Within DFT-PBE, a (100)-oriented surface of calcium copper oxychloride (Ca₂CuO₂Cl₂) [I4/mmm] (9.6-Å-thick slab) (remark: doubtful: it includes the strain energy of another functional's geometry) is found to have a surface energy of 0.82 J/m².
Within DFT-PBEsol, the (10-10) surface of Ba2SrPt3Sb3 [R32] (6.8 Å film) is found to have a surface energy of 0.77 J/m².
Within PET-MAD-S 1.6 (machine-learned potential), NbW₂CN₂(112̄0) [P6̄m2] (4.3-Å-thick slab) is found to have a surface energy of 3.16 J/m².
Within vdW-DF-cx, orthorhombic nickel germanide(010) (3.5-Å-thick slab) is found to have a surface energy of 1.62 J/m².
The (0001) surface of α-quartz SiO2 [P3221] (5.5 Å film) was studied in DFT-PBE, where its surface energy equals 2.18 J/m². Experimentally, SiO2 (quartz, P3121) has a mean surface energy of 0.78 J/m² (powder).
The (010) surface of AgCuS [Cmcm] (13.4 Å film) was studied in LAK (remark: doubtful: it includes the strain energy of another functional's geometry), where its surface energy equals 0.41 J/m².
PtSeTe(112̄0) [P3m1] (9.8-Å-thick slab) was studied in DFT-r2SCAN (remark: doubtful: it includes the strain energy of another functional's geometry), where its surface energy equals 0.86 J/m².
δ-titanium hydride(110) (10.8-Å-thick slab) was studied in BLYP (remark: doubtful: it includes the strain energy of another functional's geometry), where its surface energy equals 1.31 J/m².
ordered RuGe₀.₅Si₀.₅(110) [P4/mmm] (6.3-Å-thick slab) was studied in PET-OMat-S (machine-learned potential), where its surface energy equals 1.36 J/m².
Within DFT-PBE, MgTiAgTl(110) [F4̄3m] (9.6-Å-thick slab) is found to have a surface energy of 0.80 J/m².
A (001)-oriented surface of zirconium disilicide (ZrSi₂) [Fddd] (6.7-Å-thick slab) was studied in RPBE (remark: doubtful: it includes the strain energy of another functional's geometry), where its surface energy equals 1.52 J/m².
Within PET-OMAD-S (machine-learned potential), TiNbGe₂(100) [Cmmm] (5.4-Å-thick slab) is found to have a surface energy of 1.90 J/m².